DFT results

crystal  symmetry  case  method  calculated band-gap energy [eV]
ordered Hf0.5Ti0.5SSe  Pm  2D slab, 2 monolayers  r²SCAN  0.17